DFT results

AlGa$_{5}$N$_{3}$Sb$_{3}$ (Cm), (0 1 0) facet, slab thickness = 16.7 Å
functional: TASK
E$_{vac}$ − E$_{VBM}$: 4.77 eV

Br$_{3}$Sc, Se$_{Br}$ defect in a sheet, 4.17% Se doping
functional: r2SCAN+D3(BJ)-ATM
E$_{vac}$ − E$_{VBM}$: 7.15 eV

Rh2O3(II)-type Ga$_{2}$O$_{3}$, (0 1 0) facet, slab thickness = 10.0 Å
functional: DFT-LDA
E$_{vac}$ − E$_{VBM}$: 6.99 eV

CsAuF6 (R-3), (11-20) surface, 8.0 Å film
functional: r2SCAN+SOC
E$_{vac}$ − E$_{VBM}$: 8.98 eV

MgVO3 (Cmcm), (010) surface, 10.1 Å film
functional: r2SCAN meta-GGA
E$_{vac}$ − E$_{VBM}$: 5.22 eV

CdGa4Bi4S (R3m), (010) surface, 6.6 Å film
functional: HISS
E$_{vac}$ − E$_{VBM}$: 4.83 eV

ordered In$_{0.25}$Ga$_{0.75}$Se$_{0.75}$S$_{0.25}$, V$_{S}$ (q = 0) defect in a sheet, supercell size: 48 atoms
functional: HISS
remark: doubtful
E$_{vac}$ − E$_{VBM}$: 6.05 eV

MgO$_{6}$V$_{2}$ (C2/c), (0 0 1) facet, slab thickness = 10.8 Å
functional: PBEsol+U
E$_{vac}$ − E$_{VBM}$: 7.94 eV

MgCdSSe (Pmn21), (100) surface, 6.2 Å film
functional: r2SCAN meta-GGA
E$_{vac}$ − E$_{VBM}$: 6.21 eV

Cd$_{2}$OS (I$\bar{4}$2d), (1 1 0) facet, slab thickness = 7.7 Å
functional: MS2
E$_{vac}$ − E$_{VBM}$: 5.86 eV

hexagonal Gd$_{2}$O$_{2}$S, (11$\bar{2}$0) facet, slab thickness = 3.8 Å
functional: r2SCAN meta-GGA
E$_{vac}$ − E$_{VBM}$: 5.02 eV

HgGaSbTe (R3m), (11-20) surface, 11.1 Å film
functional: N12-SX
E$_{vac}$ − E$_{VBM}$: 4.91 eV

ordered Cd$_{0.5}$Hg$_{0.5}$S (R3m), (11$\bar{2}$0) facet, slab thickness = 4.1 Å
functional: DFT-LDA
E$_{vac}$ − E$_{VBM}$: 5.74 eV

GaLiO$_{6}$Si$_{2}$ clinopyroxene (C2/c), (0 0 1) facet, slab thickness = 5.0 Å
functional: HSE06 hybrid DFT
E$_{vac}$ − E$_{VBM}$: 7.35 eV

O$_{4}$PdSr$_{2}$ (Pbam), (0 1 0) facet, slab thickness = 4.9 Å
functional: r2SCAN+D3(BJ)-ATM
E$_{vac}$ − E$_{VBM}$: 3.70 eV

ordered In$_{0.2}$Al$_{0.8}$P$_{0.2}$Sb$_{0.8}$ (I$\bar{4}$), (1 0 0) facet, slab thickness = 9.6 Å
functional: HSE12
E$_{vac}$ − E$_{VBM}$: 5.38 eV

ordered In$_{0.25}$Ga$_{0.75}$Se (P2/m), two-dimensional crystal, 1 monolayer
functional: rVV10
remark: doubtful
E$_{vac}$ − E$_{VBM}$: 5.99 eV

Ba2CdB2O6 (C2/m), (100) surface, 4.2 Å film
functional: HSE06 hybrid DFT
E$_{vac}$ − E$_{VBM}$: 4.68 eV

HfPt3Se8, sheet
functional: r2SCAN meta-GGA
E$_{vac}$ − E$_{VBM}$: 5.51 eV

Cd$_{3}$K$_{2}$P$_{4}$Sn (Cm), (0 1 0) facet, slab thickness = 4.3 Å
functional: HSE06 hybrid DFT
E$_{vac}$ − E$_{VBM}$: 3.70 eV

Cl$_{4}$KTl (I4$_{1}$/a), (0 0 1) facet, slab thickness = 11.3 Å
functional: DFT-LDA
E$_{vac}$ − E$_{VBM}$: 7.83 eV

AsCuGeS (R3m), (11$\bar{2}$0) facet, slab thickness = 7.6 Å
functional: r2SCAN+SOC
E$_{vac}$ − E$_{VBM}$: 5.15 eV

O$_{4}$SiTi (P$\bar{4}$2$_{1}$m), (1 0 0) facet, slab thickness = 10.9 Å
functional: DFT (PBEsol)
E$_{vac}$ − E$_{VBM}$: 7.65 eV

Bi$_{2}$CaS$_{4}$, V$_{Bi}$ (q = 0) defect in a sheet, supercell size: 28 atoms
functional: WC
remark: doubtful
E$_{vac}$ − E$_{VBM}$: 5.69 eV